Simulation summary

Q: What does DFT-r2SCAN give for CaTiIrAl [F-43m]?
A: The bulk modulus K is 131 GPa.

Q: What does MS1 give for TaIrSi [Pnma]?
A: The density of states within about 0.4 eV of the Fermi energy is 0.287 states/eV per atom.

Q: What does DFT-PBEsol give for Ni12AlP3 [P4/mmm] (under biaxial strain of -1.6% in the (100) plane)?
A: The mean atomic volume is 10 Å³ per atom.

Task: estimate the DFT-PBEsol result for NbPt5Pd2 [I4/mmm].
Answer: mean atomic volume 15 Å³ per atom

Q: What does LDA (VWN) give for fluorite neptunium(IV) oxide?
A: The maximum local spin moment is 2.915 μ_B.

Task: estimate the DSH result for C12H16CdN2O8 [C2/m] (at 1.5 GPa).
Answer: theoretical smallest direct gap 6.434 eV

Task: estimate the DFT-HSE06 result for Zr6RuRh [I4/mmm] (under biaxial strain of -1.2% in the (001) plane).
Answer: theoretical band gap 0.0 eV

Task: estimate the DFT-HSE06 result for BaCu2SnGe [I4mm] (under biaxial strain of -1.2% in the (001) plane).
Answer: mean atomic volume 22 Å³ per atom

Task: estimate the SCAN result for SrLaN [P4/nmm] (remark: doubtful: it includes the strain energy of another functional's geometry).
Answer: heat of formation -0.9 eV per atom

Task: estimate the DFT-PBEsol result for La2OsRhSi4 [Amm2] (+2% [100] uniaxial strain).
Answer: density of states within about 0.2 eV of the Fermi energy 0.463 states/eV per atom, energy difference ΔE with respect to the unstrained lattice 3.973 meV/atom and uniaxial stress (tension positive) 3.252 GPa

Q: What does r²SCAN+D3(BJ) give for TaW2S4Se2 [P3m1] (under biaxial strain of +1.5% in the (0001) plane)?
A: The a is 3.308 Å, the c-axis lattice parameter is 19.28 Å, the ρ is 7.589 g cm⁻³, the average nearest-neighbor distance ⟨dNN⟩ is 2.480 Å, the distance from sulfur to the closest atom in its first coordination shell is 2.438 Å and the maximum first-shell S–neighbour separation r_max is 2.439 Å.

Q: What does TM give for VMnCoGe [P4mm]?
A: The theoretical band gap is 0.0 eV.